Calculated properties

- periodic (110) heterostructure of alternating CaTiO3 and CaHfO3 perovskite layers, 1 cation planes alternating with 1, at zero stress, P21/c space group, pseudo-cubic axes ordered a ≤ b: PBEsol on r2SCAN+rVV10 geometries (remark: not checked against measurements) avg. Ti Born effective charge (BEC, aa component) 5.92 e, average Ti Born charge Z* parallel to b 5.75 e, average Born effective charge of Ti along the c axis 5.26 e, avg. O Born effective charge (BEC, aa component) -2.83 e, average O Born charge Z* parallel to b -2.80 e, average Born effective charge of O along the c axis -2.61 e
- anatase polymorph of TiO2 with 3 P and 1 Li incorporated substitutionally at Ti sites for every 16 formula units, lowest-energy configuration found, zero stress, space group P1, axes of the ideal anatase cell with a ≤ b: PBEsol on r2SCAN+rVV10 geometries (remark: not checked against measurements) avg. Ti Born effective charge (BEC, aa component) 5.86 e, average Ti Born charge Z* parallel to b 5.54 e, average Born effective charge of Ti along the c axis 5.10 e, avg. P Born effective charge (BEC, aa component) 4.35 e, average P Born charge Z* parallel to b 4.70 e, average Born effective charge of P along the c axis 4.09 e